Calculated properties

When Li2SiF6 (P321) is measured, the density is 2.8 g/cm³ (hexagonal). Within r2SCAN meta-GGA, Li₂SiF₆ (space group P321, No. 150) is found to have a mass density of 2.99 g cm⁻³ and an energy above the lowest-energy combination of other phases of -78 meV/atom.
Within r2SCAN meta-GGA, SrPdH₃ (space group Pm3̄m, No. 221) is found to have a mass density of 5.86 g cm⁻³, an energy above the lowest-energy combination of other phases of -53 meV/atom, an energy of cohesion of 3.16 eV atom⁻¹ and a density of states at the Fermi energy of 0.13 per eV per atom.
CdP₂O₆ (space group C2/c, No. 15) (temperature: 300) was studied in Boltzmann equation in PET-MAD, on a structure that the potential relaxed and DFT didn't, where its wave-like tunneling fraction of κL at room temperature from the Boltzmann transport equation with a machine learning potential equals 25 %, its MLIP-BTE ratio of four-phonon to total scattering for heat-conducting modes at room temperature equals 23 % and its κ-weighted median phonon MFP (MLIP, BTE, 300 K) equals 1.9 nm.
NiSi4P3 (space group Pmm2) was studied in r2SCAN meta-GGA, where its net magnetization equals 0.00 μB per atom.
Within HSE06 hybrid DFT, Na2Sr2PbO5 (space group P-1) is found to have a computed min. direct gap of 2.83 eV.
Pt₅Al₂B (space group I4̄2m, No. 121) was studied in r2SCAN meta-GGA, where its rms Fermi velocity equals 4.32 10⁵ m/s.
Within DFT (PBEsol), Hf₃Nb₂Ge₃C (space group P6₃/mcm, No. 193) is found to have a mean linear thermal expansion coefficient at room temperature (full QHA, PBEsol) of 7.3 ppm/K, a magnitude ratio of negative to positive mode contributions to the CTE at room temperature (PBEsol) of 0.0 % and a mismatch in average coefficient of linear thermal expansion (CLTE) between 300 and 1000 K against a reference of 8 × 10⁻⁶/K (PBEsol) of 0.4 ppm/K.
Cs₂CO₃ (space group P2₁/c, No. 14) was studied in HSE06 hybrid DFT, where its computed band gap equals 5.08 eV.
Within HSE06+D3, Cd₂PI (space group Pmc2₁, No. 26) is found to have an E_f of -0.28 eV atom⁻¹.
Within r2SCAN meta-GGA, KSCN (space group Ima2) is found to have a net magnetization of 0.00 μB per atom.
NaAlVO₄F (space group C2/c, No. 15) was studied in HSE06 hybrid DFT, where its computed band gap equals 4.80 eV.
La₄PtO₅ (space group P3̄m1, No. 164) was studied in r2SCAN meta-GGA, where its net magnetization equals 0.00 μB per atom.